Compound	Symmetry	Theory	Reflectivity at 450 nm [%]	Reflectivity at 550 nm [%]	Reflectivity at 633 nm [%]	Reflectivity at 650 nm [%]
Pd$_{3}$Tl$_{2}$Se$_{2}$	R-3m	DFT (r2SCAN)	38	36	39	40
Y$_{4}$Rh$_{7}$Sb$_{6}$	Im-3m	DFT (r2SCAN)	43	50	54	54
SrSnSb$_{2}$	I4/mcm	r²SCAN+rVV10	47	49	48	47
TiPd$_{4}$Au$_{2}$	C2/m	DFT (r2SCAN)	67	70	66	65
ZrCu$_{2}$	P6/mmm	DFT (r2SCAN)	54	63	69	68
YSc$_{2}$Ga$_{4}$	Immm	DFT (r2SCAN)	40	45	53	54
Ac3Al4Si6	P-3m1	DFT (r2SCAN)	45	44	42	43
ScTi$_{2}$Sn	Cmcm	DFT (r2SCAN)	54	55	56	56